Calculated properties

| Formula | Space group | Theory | Result |
|---|---|---|---|
| NbTi2Si2 | P4/mbm | r2SCAN meta-GGA | distance between nearest silicon atoms 2.38 Å; Ti–Si nearest-neighbor distance 2.56 Å; Nb–Si nearest-neighbor distance 2.65 Å |
| Tl2Cs2Se3 | C2/m | r2SCAN+rVV10 | Tl–Se nearest-neighbor distance 2.75 Å; Cs–Se nearest-neighbor distance 3.56 Å |
| Cd3YbO4 | Cmmm | r2SCAN meta-GGA | Yb–O nearest-neighbor distance 2.34 Å; Cd–O nearest-neighbor distance 2.37 Å |
| SrNiRhAl5 | Imm2 | r2SCAN meta-GGA | Ni–Al nearest-neighbor distance 2.26 Å; Rh–Al nearest-neighbor distance 2.35 Å; Sr–Ni nearest-neighbor distance 3.30 Å |
| Ni5SbAs | P4/mmm | r2SCAN meta-GGA | Ni–As nearest-neighbor distance 2.33 Å; distance between nearest nickel atoms 2.60 Å; Ni–Sb nearest-neighbor distance 2.60 Å |
| AlZn11Ba | C2/m | r2SCAN meta-GGA | distance between nearest zinc atoms 2.58 Å; Zn–Al nearest-neighbor distance 2.60 Å; Ba–Zn nearest-neighbor distance 3.28 Å |
| ZrTb2Na2Se6 | C2/m | r2SCAN+rVV10 | Zr–Se nearest-neighbor distance 2.71 Å; Tb–Se nearest-neighbor distance 2.85 Å; Na–Se nearest-neighbor distance 2.96 Å |
| BiCdFeO4 | Cmcm | r2SCAN+U | Fe–O nearest-neighbor distance 1.86 Å; Cd–O nearest-neighbor distance 2.14 Å; Bi–O nearest-neighbor distance 2.33 Å |
| body-centered cubic magnesium | - | r2SCAN meta-GGA | distance between nearest magnesium atoms 3.08 Å |
| Fe2TiGe | P4/mmm | r2SCAN meta-GGA | distance between nearest iron atoms 2.64 Å; Ti–Ge nearest-neighbor distance 2.64 Å |
| AlNi2Ba | Pmmn | r2SCAN meta-GGA | Ni–Al nearest-neighbor distance 2.42 Å; Ba–Ni nearest-neighbor distance 3.05 Å |
| Al4ZnIr3La2 | P-4m2 | r2SCAN meta-GGA | Ir–Al nearest-neighbor distance 2.52 Å; Zn–Al nearest-neighbor distance 2.52 Å; La–Ir nearest-neighbor distance 3.23 Å |
| NaRbAt2 | R-3m | r2SCAN+rVV10 | Na–At nearest-neighbor distance 3.35 Å; Rb–At nearest-neighbor distance 3.69 Å |
| AuGeS | Amm2 | r2SCAN meta-GGA | Ge–S nearest-neighbor distance 2.33 Å; Au–Ge nearest-neighbor distance 2.48 Å |
| Zn2ZrSb | I-4m2 | r2SCAN meta-GGA | Zn–Sb nearest-neighbor distance 2.83 Å; Zr–Zn nearest-neighbor distance 2.83 Å |
| AlMgSi | Pnma | r2SCAN meta-GGA | Al–Si nearest-neighbor distance 2.54 Å; Mg–Si nearest-neighbor distance 2.78 Å |